Task: estimate the GGA-PBE result for Ge3N4 [I-43d].
Answer: electron effective mass m* 0.20 m_e